formula, case, theory, Bader charge of Hf (one atom 3.4 Å from the defect's centre) [e], Bader charge of Hf (one atom 3.6 Å from the defect's centre) [e], Bader charge of Hf (one atom 3.8 Å from the defect's centre) [e], Bader charge of Hf (one atom 3.9 Å from the defect's centre) [e]
baddeleyite-type HfO2, "boron on the hafnium site, charge state -1", r2SCAN, 2.63, 2.66, 2.65, 2.65